* hydroxylated α-phase Al2O3(0001) at 15.3 bridging OH per nm², reaction O-H* + Al(acac)3 → O-Al(acac)2* + Hacac (first ligand exchange), A_cell = 1.37 nm²: HSE06-D3(BJ)//r2SCAN+rVV10 (remark: r2SCAN+rVV10 missed its lab check on barriers; a higher saddle may lie on the way; crowded by its periodic images; other bonds change too) E(TS) − E(adsorbed reactants) 1.06 eV, TS energy relative to isolated reactants -0.55 eV, Ea,rev (from adsorbed products) 0.08 eV
* β-Ga2O3 (C2/m), S on O's site next to a vacancy of Ga, on the Ga site with 4 O neighbours at a mean 1.84 Å and the O site with 3 Ga neighbours at a mean 1.87 Å, net spin 1 μB at charge +2 and 0 μB at charge +1, in a metastable form at charge +1: r²SCAN (remark: it has rearranged away from the named sites; one charge is never the lowest (negative U); the same atoms are lower as another defect; such values missed their lab check) reorganisation energy λ for q = +2, starting at the q = +1 equilibrium geometry 1.43 eV, Huang–Rhys factor in charge state +2, starting from the geometry of charge state +1 54, effective harmonic phonon energy of the q = +2 potential energy curve in the +2/+1 configuration coordinate diagram 23 meV, effective harmonic phonon energy of the q = +1 potential energy curve in the +2/+1 configuration coordinate diagram 27 meV